Calculated properties

TiH3I + AlH3 → TiH4 + AlH2I (gas-phase ligand exchange) / r2SCAN-D4//ωB97X-D3(BJ) (remark: not checked against measurements) / enthalpy change of the reaction at 298 K: 52.9 kJ/mol
gas-phase protolysis Ru(CH3)Cp(CO)2 + N2H4 → Ru(NH2NH)(CH3)(CO)2 + CpH / PW6B95-D3(BJ)//ωB97X-D3(BJ) (remark: the same calculation in ωB97M-V missed its lab check on transition metals' reaction enthalpies) / enthalpy change of the reaction at 298 K: 140.8 kJ/mol
gas-phase reaction Ru(C2H5)Cp(CO)2 + Si(NH2)(OSiH3)3 → Ru(NHSi(OSiH3)3)Cp(CO)2 + C2H6, second reactant: a molecular model of an amino group on oxide; surface modeled: silicon oxynitride / PW6B95-D3(BJ)//ωB97X-D3(BJ) (remark: not checked against measurements) / enthalpy change of the reaction at 298 K: -12.3 kJ/mol
IrCl(CO)3 + AlI3 → IrI(CO)3 + AlClI2 (gas-phase ligand exchange) / PBE0-D3(BJ)//ωB97X-D3(BJ) (remark: not checked against measurements) / enthalpy change of the reaction at 298 K: -44.0 kJ/mol
protonolysis reaction NbCl5 + CH3C(O)OH → Nb(CH3C(O)O)Cl4 + HCl in the gas phase / PW6B95-D3(BJ)//ωB97X-D3(BJ) (remark: the same calculation in ωB97M-V missed its lab check on transition metals' reaction enthalpies) / enthalpy change of the reaction at 298 K: -25.7 kJ/mol
homogeneous gas-phase protolytic reaction between TaHF4 and H2 producing TaH2F3 and HF / r2SCAN-D4//ωB97X-D3(BJ) (remark: the same calculation in ωB97M-V missed its lab check on transition metals' reaction enthalpies) / enthalpy change of the reaction at 298 K: 188.4 kJ/mol
insertion channel of the gas-phase GeH2 + GeCl4 reaction leading to GeH2ClGeCl3 / ωB97M-V//ωB97X-D3(BJ) / enthalpy change of the reaction at 298 K: -191.8 kJ/mol / Gibbs free energy of reaction at 100 °C and 1 bar: -140.1 kJ/mol / Gibbs free energy of reaction at 200 °C and 1 bar: -125.2 kJ/mol / Gibbs free energy of reaction at 300 °C and 1 bar: -110.3 kJ/mol / Gibbs free energy of reaction at 400 °C and 1 bar: -95.5 kJ/mol
homogeneous gas-phase protolytic reaction between BBr3 and CH3C(O)OH producing BBr2OC(CH3)(O) and HBr / r2SCAN-D4//ωB97X-D3(BJ) / enthalpy change of the reaction at 298 K: -25.9 kJ/mol
homogeneous gas-phase protolytic reaction between Co(CH2CHCH2)(CO)3 and H2O2 producing Co(OOH)(CO)3 and CH3CHCH2 / CCSD(T)//ωB97X-D3(BJ) (remark: the same calculation in ωB97M-V missed its lab check on transition metals' reaction enthalpies; a large T1 diagnostic) / enthalpy change of the reaction at 298 K: 80.1 kJ/mol
gas-phase abstraction Ru(CH3)Cp(CO)2 + CH3 → Ru(CH2)Cp(CO)2 + CH4 / PBE0-D3(BJ)//ωB97X-D3(BJ) (remark: the same calculation in ωB97M-V missed its lab check on transition metals' reaction enthalpies) / enthalpy change of the reaction at 298 K: -23.7 kJ/mol
abstraction reaction Ga(C2H5)3 + F → Ga(CH3CH)(C2H5)2 + HF in the gas phase / ωB97M-V//ωB97X-D3(BJ) / enthalpy change of the reaction at 298 K: -169.5 kJ/mol / Gibbs free energy of reaction at 100 °C and 1 bar: -179.2 kJ/mol / Gibbs free energy of reaction at 200 °C and 1 bar: -182.1 kJ/mol / Gibbs free energy of reaction at 300 °C and 1 bar: -185.0 kJ/mol / Gibbs free energy of reaction at 400 °C and 1 bar: -187.9 kJ/mol
ReF6 + Al(C2H5)3 → Re(C2H5)F5 + Al(C2H5)2F (gas-phase ligand exchange) / PW6B95-D3(BJ)//ωB97X-D3(BJ) (remark: not checked against measurements; strong spin-orbit coupling is left out) / enthalpy change of the reaction at 298 K: -134.8 kJ/mol
addition reaction WO2Cl2 + H2S → WO(OH)(SH)Cl2 in the gas phase / r2SCAN-D4//ωB97X-D3(BJ) (remark: not checked against measurements) / enthalpy change of the reaction at 298 K: -18.7 kJ/mol
gas-phase oxidative addition Ir(MeCp) + H2S → IrH(MeCp)(SH) / CCSD(T)//ωB97X-D3(BJ) (remark: the same calculation in ωB97M-V missed its lab check on transition metals' reaction enthalpies; strong spin-orbit coupling is left out) / enthalpy change of the reaction at 298 K: -381.3 kJ/mol
the gas-phase protolysis RhHCl2 + H2 → RhH2Cl + HCl / PW6B95-D3(BJ)//ωB97X-D3(BJ) (remark: the same calculation in ωB97M-V missed its lab check on transition metals' reaction enthalpies) / enthalpy change of the reaction at 298 K: 23.0 kJ/mol
gas-phase reaction Hf(MeCp)2(CH3)2 + cyclo[OSiH2OSiH2] → Hf(OSiH2OSiH2(cyclo[C(CH3)CHCHCHCH]))(MeCp)(CH3)2, second reactant: a molecular model of a siloxane ring of two Si; surface modeled: silica / PW6B95-D3(BJ)//ωB97X-D3(BJ) (remark: not checked against measurements) / enthalpy change of the reaction at 298 K: -40.2 kJ/mol
ScBr3 + In(CH3)3 → Sc(CH3)Br2 + In(CH3)2Br (gas-phase ligand exchange) / CCSD(T)//ωB97X-D3(BJ) (remark: not checked against measurements) / enthalpy change of the reaction at 298 K: 43.8 kJ/mol